Q: What does PBEsol ΔSCF on r2SCAN geometries give for the Nb–N complex ($\mathrm{Nb_{Hf}}$–$\mathrm{N_{i}}$) in monoclinic hafnium oxide (charge 0, on the O site with 3 Hf at 2.04 to 2.14 Å, atom: Nb with 7 O at 1.98 to 2.31 Å and 1 N at 2.02 Å, part of the defect) (remark: such values missed their lab check, which had only other elements)?
A: The Nb 3d core-level binding energy shift relative to substitutional Nb on the Hf site in charge state +1 is -0.80 eV.